tetragonal Ca3AsBiO7 in I4mm, No. 107 by BLYP → density of states within about 0.4 eV of the Fermi level 0.119 states/eV per atom